Formula & Symmetry & Functional & Result \\
\hline
monoclinic MgPd$_2$ZnGa & P2$_1$/m & r²SCAN & bare conduction-electron plasma energy E$_p$ 5.99 eV; minimum unscreened plasma energy over polarizations 5.03 eV; lowest plasmon energy 15.11 eV; plasmonic quality factor −ε$_1$/ε$_2$ at 633 nm 0.75; percentage of solar radiation absorbed by an opaque slab 33 %; T$_{vis}$ of a 10 nm film 36 % \\
rhombohedral Ga$_3$Sn$_2$ & R$\bar{3}$m & r²SCAN & bare conduction-electron plasma energy E$_p$ 9.93 eV; lowest plasmon energy 13.65 eV; plasmonic quality factor −ε$_1$/ε$_2$ at 633 nm 2.3; percentage of solar radiation absorbed by an opaque slab 11 %; T$_{vis}$ of a 10 nm film 12 %; spectral extent of optical hyperbolicity 0.00 eV \\
cubic ScNiPdGa & F$\bar{4}$3m & r²SCAN & bare conduction-electron plasma energy E$_p$ 5.61 eV; lowest plasmon energy 14.05 eV; plasmonic quality factor −ε$_1$/ε$_2$ at 633 nm 0.29; percentage of solar radiation absorbed by an opaque slab 41 %; T$_{vis}$ of a 10 nm film 39 %; interband ε$_2$ averaged over 800–2500 nm 23 \\
monoclinic La$_3$Rh$_2$Si$_4$ & C2/m & r²SCAN & bare conduction-electron plasma energy E$_p$ 3.07 eV; minimum unscreened plasma energy over polarizations 2.14 eV; lowest plasmon energy 14.20 eV; percentage of solar radiation absorbed by an opaque slab 47 %; T$_{vis}$ of a 10 nm film 33 %; spectral extent of optical hyperbolicity 0.00 eV \\
NiAs-type aluminium phosphide & - & r²SCAN & bare conduction-electron plasma energy E$_p$ 3.12 eV; minimum unscreened plasma energy over polarizations 2.77 eV; percentage of solar radiation absorbed by an opaque slab 60 %; T$_{vis}$ of a 10 nm film 28 %; spectral extent of optical hyperbolicity 0.01 eV; interband ε$_2$ averaged over 800–2500 nm 1.1 \\
rhombohedral SrCuAu$_4$Sn$_2$ & R$\bar{3}$m & r²SCAN & bare conduction-electron plasma energy E$_p$ 4.91 eV; minimum unscreened plasma energy over polarizations 1.76 eV; lowest plasmon energy 11.61 eV; plasmonic quality factor −ε$_1$/ε$_2$ at 633 nm 0.35; percentage of solar radiation absorbed by an opaque slab 34 %; T$_{vis}$ of a 10 nm film 26 % \\
orthorhombic Zr$_2$Zn$_2$Sn & Cmmm & r²SCAN & bare conduction-electron plasma energy E$_p$ 3.10 eV; minimum unscreened plasma energy over polarizations 2.78 eV; lowest plasmon energy 15.78 eV; percentage of solar radiation absorbed by an opaque slab 45 %; T$_{vis}$ of a 10 nm film 24 %; spectral extent of optical hyperbolicity 0.00 eV \\
orthorhombic Sr$_2$CuS$_3$ & Immm & r²SCAN & bare conduction-electron plasma energy E$_p$ 2.44 eV; minimum unscreened plasma energy over polarizations 0.32 eV; lowest plasmon energy 1.73 eV; interband transition threshold 0.99 eV; spectral width of the transmission window above the plasmon 0.61 eV; percentage of solar radiation absorbed by an opaque slab 73 % \\
Sr2Ag6InGa & C2/m & r²SCAN & bare conduction-electron plasma energy E$_p$ 3.92 eV; minimum unscreened plasma energy over polarizations 3.66 eV; lowest plasmon energy 7.93 eV; plasmonic quality factor −ε$_1$/ε$_2$ at 633 nm 0.87; percentage of solar radiation absorbed by an opaque slab 28 %; T$_{vis}$ of a 10 nm film 35 % \\
TaNiS5 & Cmcm & r2SCAN+rVV10 & bare conduction-electron plasma energy E$_p$ 2.86 eV; minimum unscreened plasma energy over polarizations 0.81 eV; lowest plasmon energy 6.61 eV; percentage of solar radiation absorbed by an opaque slab 54 %; T$_{vis}$ of a 10 nm film 34 %; spectral extent of optical hyperbolicity 0.74 eV \\
orthorhombic Cu$_3$NiO$_6$ & Cmmm & r2SCAN+U & bare conduction-electron plasma energy E$_p$ 2.20 eV; minimum unscreened plasma energy over polarizations 1.46 eV; interband transition threshold 0.38 eV; percentage of solar radiation absorbed by an opaque slab 55 %; T$_{vis}$ of a 10 nm film 34 %; spectral extent of optical hyperbolicity 0.33 eV \\
cubic Hf$_2$FeCo & Fm$\bar{3}$m & r²SCAN & bare conduction-electron plasma energy E$_p$ 4.63 eV; lowest plasmon energy 18.67 eV; percentage of solar radiation absorbed by an opaque slab 49 %; T$_{vis}$ of a 10 nm film 22 %; interband ε$_2$ averaged over 800–2500 nm 15 \\
tetragonal RuPtGa$_2$ & P4/mmm & r²SCAN & bare conduction-electron plasma energy E$_p$ 5.58 eV; minimum unscreened plasma energy over polarizations 4.89 eV; lowest plasmon energy 19.95 eV; plasmonic quality factor −ε$_1$/ε$_2$ at 633 nm 0.01; percentage of solar radiation absorbed by an opaque slab 45 %; T$_{vis}$ of a 10 nm film 31 % \\
tetragonal AcRu$_2$Si$_2$ & I4/mmm & r²SCAN & bare conduction-electron plasma energy E$_p$ 3.95 eV; minimum unscreened plasma energy over polarizations 3.23 eV; lowest plasmon energy 15.06 eV; percentage of solar radiation absorbed by an opaque slab 52 %; T$_{vis}$ of a 10 nm film 29 %; spectral extent of optical hyperbolicity 0.00 eV \\
orthorhombic Ca$_2$CuSb$_2$ & Cmc2$_1$ & r2SCAN+rVV10 & bare conduction-electron plasma energy E$_p$ 2.54 eV; minimum unscreened plasma energy over polarizations 1.93 eV; lowest plasmon energy 1.32 eV; spectral width of the transmission window above the plasmon 0.00 eV; percentage of solar radiation absorbed by an opaque slab 64 %; T$_{vis}$ of a 10 nm film 60 % \\
tetragonal La$_2$CoCuN & P4/mmm & r²SCAN & bare conduction-electron plasma energy E$_p$ 3.34 eV; lowest plasmon energy 10.47 eV; percentage of solar radiation absorbed by an opaque slab 46 %; T$_{vis}$ of a 10 nm film 31 %; interband ε$_2$ averaged over 800–2500 nm 26 \\
tetragonal La$_2$Rh$_3$InGe$_4$ & P$\bar{4}$m2 & r²SCAN & bare conduction-electron plasma energy E$_p$ 4.05 eV; minimum unscreened plasma energy over polarizations 2.47 eV; lowest plasmon energy 14.86 eV; percentage of solar radiation absorbed by an opaque slab 45 %; T$_{vis}$ of a 10 nm film 33 %; spectral extent of optical hyperbolicity 0.00 eV \\
monoclinic La$_2$Ag$_2$Al$_3$ & C2/m & r²SCAN & bare conduction-electron plasma energy E$_p$ 3.39 eV; minimum unscreened plasma energy over polarizations 3.04 eV; lowest plasmon energy 12.39 eV; plasmonic quality factor −ε$_1$/ε$_2$ at 633 nm 0.18; percentage of solar radiation absorbed by an opaque slab 39 %; T$_{vis}$ of a 10 nm film 23 % \\
tetragonal MnNi$_2$ZnN & P4/mmm & r²SCAN & bare conduction-electron plasma energy E$_p$ 3.14 eV; minimum unscreened plasma energy over polarizations 2.90 eV; lowest plasmon energy 14.33 eV; percentage of solar radiation absorbed by an opaque slab 50 %; T$_{vis}$ of a 10 nm film 35 %; spectral extent of optical hyperbolicity 0.00 eV \\
orthorhombic ScPd$_6$Au$_5$ & Immm & r²SCAN & bare conduction-electron plasma energy E$_p$ 4.33 eV; minimum unscreened plasma energy over polarizations 3.98 eV; lowest plasmon energy 20.98 eV; plasmonic quality factor −ε$_1$/ε$_2$ at 633 nm 0.13; percentage of solar radiation absorbed by an opaque slab 38 %; T$_{vis}$ of a 10 nm film 22 % \\
tetragonal NbNi$_{15}$Ge$_4$ & P4/mmm & r²SCAN & bare conduction-electron plasma energy E$_p$ 1.91 eV; minimum unscreened plasma energy over polarizations 1.25 eV; lowest plasmon energy 18.07 eV; plasmonic quality factor −ε$_1$/ε$_2$ at 633 nm 0.41; percentage of solar radiation absorbed by an opaque slab 35 %; T$_{vis}$ of a 10 nm film 18 % \\
tetragonal Mg$_3$Cu$_2$Zn & P4/mmm & r²SCAN & bare conduction-electron plasma energy E$_p$ 8.13 eV; minimum unscreened plasma energy over polarizations 7.98 eV; lowest plasmon energy 12.00 eV; plasmonic quality factor −ε$_1$/ε$_2$ at 633 nm 2.1; percentage of solar radiation absorbed by an opaque slab 16 %; T$_{vis}$ of a 10 nm film 22 % \\
orthorhombic Sc$_3$Zn$_3$Ga$_2$ & Cmcm & r²SCAN & bare conduction-electron plasma energy E$_p$ 2.82 eV; minimum unscreened plasma energy over polarizations 2.33 eV; lowest plasmon energy 13.91 eV; plasmonic quality factor −ε$_1$/ε$_2$ at 633 nm 0.29; percentage of solar radiation absorbed by an opaque slab 43 %; T$_{vis}$ of a 10 nm film 33 % \\
hexagonal Ti$_6$FeTe$_2$ & P$\bar{6}$2m & r²SCAN & bare conduction-electron plasma energy E$_p$ 2.67 eV; minimum unscreened plasma energy over polarizations 1.45 eV; lowest plasmon energy 18.12 eV; percentage of solar radiation absorbed by an opaque slab 43 %; T$_{vis}$ of a 10 nm film 22 %; spectral extent of optical hyperbolicity 0.00 eV \\
orthorhombic Ti$_3$Ir$_5$ & Cmmm & r²SCAN & bare conduction-electron plasma energy E$_p$ 3.68 eV; minimum unscreened plasma energy over polarizations 3.57 eV; lowest plasmon energy 12.95 eV; percentage of solar radiation absorbed by an opaque slab 41 %; T$_{vis}$ of a 10 nm film 11 %; spectral extent of optical hyperbolicity 0.00 eV \\
hexagonal CaPtSn & P$\bar{6}$2m & r²SCAN & bare conduction-electron plasma energy E$_p$ 3.79 eV; minimum unscreened plasma energy over polarizations 3.35 eV; lowest plasmon energy 13.02 eV; plasmonic quality factor −ε$_1$/ε$_2$ at 633 nm 0.08; percentage of solar radiation absorbed by an opaque slab 44 %; T$_{vis}$ of a 10 nm film 30 % \\
orthorhombic LaNiAl$_3$ & Pnma & r²SCAN & bare conduction-electron plasma energy E$_p$ 3.18 eV; minimum unscreened plasma energy over polarizations 2.23 eV; lowest plasmon energy 14.13 eV; percentage of solar radiation absorbed by an opaque slab 43 %; T$_{vis}$ of a 10 nm film 20 %; spectral extent of optical hyperbolicity 0.00 eV \\
tetragonal NiGe$_4$ & P4/mmm & r2SCAN+rVV10 & bare conduction-electron plasma energy E$_p$ 7.44 eV; minimum unscreened plasma energy over polarizations 6.94 eV; lowest plasmon energy 17.50 eV; plasmonic quality factor −ε$_1$/ε$_2$ at 633 nm 0.31; percentage of solar radiation absorbed by an opaque slab 28 %; T$_{vis}$ of a 10 nm film 14 % \\
Ti2Zn5Sn & Pbam & r²SCAN & bare conduction-electron plasma energy E$_p$ 4.08 eV; minimum unscreened plasma energy over polarizations 3.82 eV; lowest plasmon energy 14.10 eV; percentage of solar radiation absorbed by an opaque slab 49 %; T$_{vis}$ of a 10 nm film 26 %; spectral extent of optical hyperbolicity 0.00 eV \\
VNi6Zn & P4/mmm & r²SCAN & bare conduction-electron plasma energy E$_p$ 2.66 eV; minimum unscreened plasma energy over polarizations 2.29 eV; lowest plasmon energy 11.86 eV; plasmonic quality factor −ε$_1$/ε$_2$ at 633 nm 0.43; percentage of solar radiation absorbed by an opaque slab 30 %; T$_{vis}$ of a 10 nm film 12 % \\
hexagonal Mg$_3$Ru$_2$Ga$_3$ & P$\bar{6}$2m & r²SCAN & bare conduction-electron plasma energy E$_p$ 4.16 eV; minimum unscreened plasma energy over polarizations 4.06 eV; lowest plasmon energy 15.16 eV; plasmonic quality factor −ε$_1$/ε$_2$ at 633 nm 0.12; percentage of solar radiation absorbed by an opaque slab 42 %; T$_{vis}$ of a 10 nm film 31 % \\
Li2RhGa & F-43m & r²SCAN & bare conduction-electron plasma energy E$_p$ 6.68 eV; lowest plasmon energy 5.59 eV; plasmonic quality factor −ε$_1$/ε$_2$ at 633 nm 0.76; percentage of solar radiation absorbed by an opaque slab 28 %; T$_{vis}$ of a 10 nm film 32 %; interband ε$_2$ averaged over 800–2500 nm 28 \\